{"formula": "GaAs", "case": "vacancy–arsenic defect pair (V_Ga–As_Ga), charge -2, spin 1/2, about Cs symmetry, nucleus: As with 3 Ga at 2.46 Å and 1 As at 2.58 Å, with the most spin", "xc": "PBEsol on HSE06 geometries", "quadrupole coupling eQVzz/h of ⁷⁵As [MHz]": 81.7, "net spin on the atom (in its Voronoi cell) [electrons]": 0.140}
{"formula": "V_N–F pair near the Si₃N₄/GaN heterointerface on the polar faces", "case": "depth 3.9 Å in the GaN, Ga-polar (0001) face against Si₃N₄, interface 1", "xc": "DFT-HSE06", "remark": "one site in one model; a metastable level; this method missed its lab check", "transition level above valence band of GaN (+2/+1) [eV]": 2.67, "transition level above valence band of GaN (+1/0) [eV]": 2.39}